First-principles data

1. β-ZrF4(100) decorated with a single ZrF4 unit, reaction ZrH2* + F* + H2(g) → ZrH3* + HF(g) at the added Zr atom (originally bonded to 6 F), 1.54 nm² surface cell: rev-vdW-DF2//r2SCAN+rVV10 (remark: not checked against measurements) reaction energy of ligand uptake 1.92 eV
2. amorphous In-Ga-Zn-O (In:Ga:Zn = 2:3:1), Ga atom (bonded to 4 O at 1.82 to 1.84 Å), defect-free, melt-quenched sample 6: r²SCAN (remark: such values missed their lab check; a learned potential made the glass) gallium-71 quadrupolar coupling C_Q 18.8 MHz, ηQ 0.33